Computed values

With r²SCAN+rVV10, we obtain for TiBr4 adsorbed on a full inhibitor layer of butanethiol (bound by BuSH → C4H9S* + ½ H2; 6.1 per nm²) on bare Cu(111) slab (1.48 nm² cell) a smallest separation between an Ti atom of the molecule and an H atom of an inhibitor of 3.14 Å, a z(Ti, precursor) − z(top heavy atom, undisturbed layer) of 3.9 Å and an adsorbate net charge from Bader analysis of -0.29 e.